DFT results

gaseous SiH3(CF3)⁻, doublet, anion of: (trifluoromethyl)silane | ωB97X-D3(BJ) (remark: the ion is at best metastable) | q_Hirshfeld(Si) -0.12 e | least positive Hirshfeld charge at a single H center -0.18 e | maximum Hirshfeld atomic charge q_max(H) -0.13 e | CF3 Hirshfeld charge -0.44 e | Hirshfeld spin population ρ_spin(Si) 0.63 | lowest Hirshfeld spin population among the hydrogen atoms 0.01
gaseous Si(CF3)Cl2, name: dichloro(trifluoromethyl)silicon | ωB97X-D3(BJ) | q_Hirshfeld(Si) 0.29 e | CF3 Hirshfeld charge -0.14 e | Hirshfeld charge on each Cl atom -0.08 e | Hirshfeld spin population ρ_spin(Si) 0.69 | net spin population on the trifluoromethyl moiety from Hirshfeld partitioning 0.11 | Hirshfeld Nα − Nβ for each Cl atom 0.10
gaseous Si(nBu)Cl3⁻, doublet, anion of: butyltrichlorosilane | ωB97X-D3(BJ) | q_Hirshfeld(Si) 0.17 e | Hirshfeld charge on the butyl ligand -0.23 e | least positive Hirshfeld charge at a single Cl center -0.35 e | maximum Hirshfeld atomic charge q_max(Cl) -0.24 e | Hirshfeld spin population ρ_spin(Si) 0.55 | Hirshfeld spin population on the butyl ligand 0.05
gaseous SiCl2(NMe2)⁺, singlet, cation of: dichloro(dimethylamido)silicon | ωB97X-D3(BJ) | q_Hirshfeld(Si) 0.62 e | Hirshfeld charge on each Cl atom 0.08 e | NMe₂ fragment Hirshfeld charge 0.21 e